First-principles data

amorphous InGaZnO4 of low density (4.75 g/cm³), In atom (neighbours O at 2.03, 2.12, 2.13 and 2.29 Å; H at 1.88 Å; nearest metal In at 3.10 Å; 1.88 Å from the defect) at an O vacancy holding one H (charge 0; as H on metal; the missing O was bonded to 3 In; nearest metals In at 2.3 Å, In at 2.3 Å, In at 3.0 Å, Zn at 3.2 Å and Ga at 3.2 Å)
functional: r2SCAN meta-GGA
remark: a learned potential made the glass; this form is never the stable one in HSE06
s contribution to the local spin moment in the PAW sphere: -0.001 electrons
p contribution to the atom's net spin in its projector augmented-wave (PAW) sphere: 0.000 electrons
d-projected spin population within the atomic PAW sphere: 0.001 electrons